Simulation summary

formula & symmetry & system & theory & remark & formation energy [eV] \\
\hline
Zr$_{4}$NbCN$_{4}$ & No. 166 & neutral carbon-on-nitrogen antisite defect (next to 6 Zr), 30-atom simulation cell, with respect to the elemental phases & HSE06 hybrid DFT & doubtful: it includes the strain energy of another functional's geometry & 1.5 \\
Hf8C2N3 & C2/m & neutral N vacancy (site 1 of 2), 26-atom cell, from the pure elements & SevenNet-l3i5 (machine-learned potential) & - & 3.5 \\
Hf4RhCu & P4/mmm & neutral Cu vacancy, 24-atom cell, from the pure elements & HSE06 hybrid DFT & doubtful: it includes the strain energy of another functional's geometry & 1.4 \\
MgCd$_{3}$Sn$_{2}$O$_{8}$ & No. 6 & neutral interstitial oxygen, 56-atom simulation cell, with respect to the elemental phases & r2SCAN meta-GGA & - & 1.5 \\